| compound | symmetry | case | method | remark | result |
|---|---|---|---|---|---|
| α-cristobalite SiO2(101) with 4.9 single silanols per nm² | - | band of the rock of CH3 bonded to Si (mixed with the antisymmetric Si-C stretch of CH3 bonded to Si; the 2nd highest in wavenumber of 3 such; 2 modes per cell) at the reacting site before the step O-SiMe3* + BCl3 → O-BCl2* + SiMe3Cl (earlier: SiMe3(NMe2) binds at O-H and loses NMe2 as HNMe2), 1.6 nm² cell | rev-vdW-DF2 | such values missed their lab check in r2SCAN+rVV10 | intensity-weighted centroid of the harmonic frequencies 748 cm⁻¹ |
| (0001) face of beta-Si3N4 carrying 6.0 NH2 sites and 6.0 NH sites per nm² | - | band of the C-C stretch of CH2 bonded to C and Si (mixed with the rock of CH3 bonded to C; C-C stretch of CH3 bonded to C; the lower in wavenumber of 2 such; one mode per cell) at the reacting site after the step N-H* + Si(nPr)Cl3 → N-Si(nPr)Cl2* + HCl, cell area 1.5 nm² | r²SCAN+rVV10 | such values missed their lab check in r2SCAN+rVV10; the product may have lower forms | harmonic vibrational frequency 904 cm⁻¹; ω_harm (D in place of H) 715 cm⁻¹ |
| otherwise H-terminated Si(110) | - | band of the bend of SiH bonded to three Si (4 modes per cell) beside the reacting site before the step SiH2Cl2(g) → SiHCl2* + H* (at two bonded surface atoms (bare Si and bare Si)), cell area 1.3 nm² | DFT-PBEsol | - | intensity-weighted centroid of the harmonic frequencies 595 cm⁻¹ |
| OH-terminated amorphous InGaZnO4 (6.9 OH nm⁻²) | - | band of the Ga-O stretch of OH bonded to Ga (mixed with the motion of the slab's own bonds; the higher in wavenumber of 2 such; one mode per cell) at the reacting site after the step O-H* + AlMe3 → O-AlMe2* + CH4, cell area 1.2 nm² | DFT-PBEsol | such values missed their lab check in r2SCAN+rVV10; one small patch, and a learned potential made the glass; the product may have lower forms | harmonic vibrational frequency 655 cm⁻¹ |
| (-111) facet of monoclinic HfO2 hydroxylated to 2.3 terminal and 2.3 bridging OH sites per nm² | - | band of the rock of CH3 bonded to Si (the higher in wavenumber of 2 such; 3 modes per cell) at the reacting site after the step O-H* + SiMe3(NMe2) → O-SiMe3* + HNMe2, cell area 1.3 nm² | r²SCAN+rVV10 | such values missed their lab check in r2SCAN+rVV10; the product may have lower forms | intensity-weighted centroid of the harmonic frequencies 846 cm⁻¹; ω_harm (D in place of H) 735 cm⁻¹ |
| wurtzite GaN | P63mc | vacancy–S defect pair (V_N–S_N), charge +1, C1 symmetry, local vibrational mode: the 3rd highest of 3, in a phonon gap | PBEsol at r²SCAN's lattice | its lab check passed, but had no case like this | harmonic frequency 354 cm⁻¹ |
| hydroxylated α-Al2O3(0001), with 15.3 bridging OH per nm² | - | band of the antisymmetric Al-C stretch of CH3 bonded to Al (one mode per cell) at the reacting site after the step O-SiMe3* + AlMe3 → O-AlMe2* + SiMe4 (earlier: SiMe3(NMe2) binds at O-H and loses NMe2 as HNMe2), 1.4 nm² cell | DFT-PBEsol | such values missed their lab check in r2SCAN+rVV10; the product may have lower forms; less sure, as it couples to atoms that were held | harmonic vibrational frequency 576 cm⁻¹ |
| bare molybdenum (110) substrate | - | band of the in-plane vibration of H bonded to three Mo (the 2nd highest in wavenumber of 3 such; 3 modes per cell) at the reacting site after the step SiH2* → SiH* + H* (earlier: SiH4 dissociates at its bond to H, then the fragment gives H to the face), cell area 1.1 nm² | r²SCAN+rVV10 | such values missed their lab check in r2SCAN+rVV10; the product may have lower forms | intensity-weighted centroid of the harmonic frequencies 851 cm⁻¹; ω_harm (D in place of H) 602 cm⁻¹ |
| Ge(100)-(2×1), with one OH and one H on each dimer, and every OH on the same side of the row | - | band of the Hf-O stretch of OH bonded to Ge and Hf (mixed with the antisymmetric Hf-Cl stretch of Cl bonded to Hf; one mode per cell) at the reacting site after the step O-H* + HfCl4 → O-HfCl3* + HCl, 1.3 nm² cell | rev-vdW-DF2 | the product may have lower forms | harmonic vibrational frequency 362 cm⁻¹ |
| 4H-SiC | P63mc | P on Si's site next to vanadium (V, which isn't a vacancy) on Si's site, 4H polytype, charge +1, C1 symmetry, local vibrational mode: the only one, mostly of atoms other than the defect's P, in a phonon gap | PBEsol at r²SCAN's lattice | its lab check passed, but had no case like this | harmonic frequency 676 cm⁻¹ |
| bare iridium (111) substrate | - | band of the Ir-H stretch of IrH bonded to 9 Ir (one mode per cell) at the reacting site after the step H2O → OH* + H* (H2O dissociates at a bond to H), cell area 1.0 nm² | r²SCAN+rVV10 | such values missed their lab check in r2SCAN+rVV10; the product may have lower forms | harmonic vibrational frequency 2134 cm⁻¹; anharmonic wavenumber estimated from a Morse potential 2047 cm⁻¹; ω_harm (D in place of H) 1513 cm⁻¹ |